Calculated properties

We ran PET-MAD-S 1.6 (machine-learned potential) on IrRhZnGa (F-43m) and found that its GH is 95.69 GPa, its E_Hill is 247.0 GPa, its C11 is 312.5 GPa, its C12 is 138.6 GPa, its C44 is 102.0 GPa and its Poisson's ratio (Hill) is 0.291.

We ran PET-OMat-S (machine-learned potential) on Ti3IrRh2 (P4/mmm) and found that its GH is 60.28 GPa, its E_Hill is 163.8 GPa, its C11 is 295.6 GPa, its C12 is 127.1 GPa, its C13 is 158.9 GPa and its C33 is 261.8 GPa.

When BaScSb (P4/nmm) is calculated with PET-OMat-S (machine-learned potential), the GH is 14.62 GPa, the E_Hill is 36.98 GPa, the C11 is 55.90 GPa, the C12 is 27.70 GPa, the C13 is 16.12 GPa and the C33 is 26.82 GPa.

We ran PBEsol on Sr2AuP (R3m) and found that its GH is 16.80 GPa, its E_Hill is 43.35 GPa, its C11 is 58.64 GPa, its C12 is 25.75 GPa and its C13 is 22.38 GPa.

We ran PET-OMAD-S (machine-learned potential) on IrRh (P-6m2) and found that its GH is 158.7 GPa, its E_Hill is 410.6 GPa, its C11 is 596.0 GPa, its C12 is 188.2 GPa, its C13 is 220.5 GPa and its C33 is 535.8 GPa.

When HfPt2Cu (I4/mmm) is calculated with PET-OMAD-S (machine-learned potential), the GH is 81.26 GPa, the E_Hill is 215.8 GPa, the C11 is 262.2 GPa, the C12 is 182.2 GPa, the C13 is 169.5 GPa and the C33 is 320.1 GPa.

We ran MACE-MPA-0 (machine-learned potential) on BaLaCd2Sn2 (P-3m1) and found that its GH is 19.76 GPa, its E_Hill is 49.32 GPa, its C11 is 72.19 GPa, its C12 is 19.44 GPa, its C13 is 24.47 GPa and its C33 is 32.61 GPa.

We ran MACE-MPA-0 (machine-learned potential) on Li4SO3H4 (Pm) and found that its GH is 19.34 GPa, its E_Hill is 49.54 GPa, its ω_max(Γ) of the simulation cell is 3599 1/cm, its Poisson's ratio (Hill) is 0.281, its speed of sound (longitudinal, polycrystalline) is 6.372 km/s and its aggregate shear-wave velocity VS is 3.519 km/s.